Calculated properties

Formula	Symmetry	Functional	Total magnetic moment per atom [μ_B/atom]
tetragonal Rb₂NaNi₂F₇ (rubidium sodium nickel fluoride)	I4/mmm	r2SCAN+U	0.0
orthorhombic In₂CrNpO₈ (indium chromium neptunium oxide)	Cmmm	r2SCAN	0.0
tetragonal YRhPO	P4/nmm	r2SCAN	0.0
Na5TiCl8	Cmmm	r2SCAN+U+rVV10	0.1